DFT results

PET-OMat-S (machine-learned potential) gives MAX-phase GaTi₂N (uniaxial [0001] strain of +1.5%) a strain-induced change in total energy of 2.072 meV/atom and a uniaxial stress (tension positive) of 3.257 GPa.
HSE predicts that ordered GaAs₀.₄Sb₀.₆ (I4̄m2, No. 119) (uniaxial [110] strain of +2.4%) has a lattice parameter a of 4.253 Å, a c lattice constant of 29.49 Å, a crystallographic density D_x of 5.381 g/cm^3, a mean nearest-neighbour (NN) spacing of 2.577 Å, a shortest Ga–neighbor distance in the first coordination shell of 2.518 Å and a longest Ga bond length in the first coordination shell of 2.636 Å.